r2SCAN+rVV10 run on Li2PaBr6 in P-31m, no. 162 (remark: the magnetic order is undecided) finished: magnetization M = 0.1 μB/atom
r2SCAN+rVV10 run on Ti4Cd2AlC2Bi in P-3m1, no. 164 finished: density = 6.81 g/cm^3, cohesion energy = 4.98 eV per atom, electronic DOS g(EF) = 0.394 per eV per atom
DFT (r2SCAN) run on Ca3In2N3 in I4/mmm (remark: the magnetic order is undecided) finished: maximum local magnetic moment = 0.45 Bohr magnetons, magnetization = 0.04 T, absolute value of the spin polarization at EF = 59 %, energetic preference for ferromagnetism over the lowest-lying alternative ordering = 0.0 meV per magnetic atom
DFT (r2SCAN) run on NaHf4N5 in Immm, no. 71 finished: mean atomic volume = 12 Å3/atom
r2SCAN+rVV10 run on K2RuH6 in Fm-3m finished: shear modulus = 9 GPa, Young's modulus E = 23 GPa
DFT (r2SCAN) run on PbGeS4 in P21/c, no. 14 finished: magnetization M = 0.0 μB/atom
DFT (r2SCAN) run on PdAsP in P213, no. 198, (100) surface finished: ΔE_ads(NH3) at the r²SCAN level = -0.77 eV
DFT (r2SCAN) run on Ag3GeO4 in P-43n, no. 218, (310) surface (remark: perhaps lowered by a distortion) finished: specific surface energy = 0.7 J/m2
DFT (r2SCAN) run on Sc2WAl3 in P4332, no. 212 finished: E_f = -0.3 eV per atom
r2SCANh run on RhVO4 in P21, no. 4 finished: calculated VBM–CBM gap = 1.3 eV
DFT (r2SCAN) run on Zr2Fe3Co in R-3m, no. 166, (10-17) surface finished: work function = 3.7 eV
hybrid DFT (HSE06) run on Pb2Ac2O7 in P21, no. 4 finished: calculated direct gap Eg^dir = 1.71 eV, calculated Eg (with SOC) = 1.63 eV
DFT (r2SCAN) run on Hf2V3N5 in C2/m, no. 12, (103) surface finished: specific surface energy = 1.6 J/m2
DFT (r2SCAN) run on spinel AlV2O4 in Fd-3m, no. 227 finished: mean surface energy of the equilibrium morphology = 1.99 J/m2, elongation of the equilibrium crystal habit = 1, formation energy of a 5 nm nanoparticle = -2.675 eV per atom
DFT (r2SCAN) run on K4Ge3Si16B4 in P-43n, no. 218 finished: mean atomic volume = 18 Å3/atom
DFT (r2SCAN) run on Ga2V4O9 in P-3c1, no. 165 finished: density = 5.43 g/cm^3, formation energy ΔEcp relative to the most competing phases = 20 meV per atom, cohesion energy = 5.75 eV per atom
r2SCAN+rVV10 run on Na2Sr3NdCuZn4Si5 in R3m, no. 160 (remark: 4f moments left out) finished: magnetization M = 0.0 μB/atom
DFT (r2SCAN) run on Zr2SiSeS in P4/nmm, no. 129 finished: E_f = -1.4 eV per atom
DFT-PBEsol run on Pt3Sn in P-6m2, (10-10) surface finished: specific surface energy = 1.4 J/m2
DFT (r2SCAN) run on Pd2PtAs in I-4, (110) surface (remark: on (110), with the saddle 0.11 eV below the gas) finished: ΔE‡_diss from H2(g) (r²SCAN) = 0 eV
DFT (r2SCAN) run on NaIrS2 in P-3m1, (0001) surface, another cut (remark: may be polar) finished: specific surface energy = 1.2 J/m2
r2SCAN+rVV10 run on Hg3Cd8MoAsTe8Se3 in P1, no. 1, (011) surface finished: specific surface energy = 0.3 J/m2
DFT (r2SCAN) run on CoGe3 in Cmmm, no. 65 finished: density = 7.19 g/cm^3, cohesion energy = 3.91 eV per atom, electronic DOS g(EF) = 0.429 per eV per atom
DFT (r2SCAN) run on Pd6AsS in Pmc21, no. 26, (001) surface (remark: on the second side of (001), next to Pd) finished: dissociation barrier of adsorbed H2 (r2SCAN) = 0.39 eV, r2SCAN TS energy for H2 dissociation relative to the gas-phase molecule and clean surface = -0.04 eV, r²SCAN co-adsorption energy of adjacent H2 fragments = -0.34 eV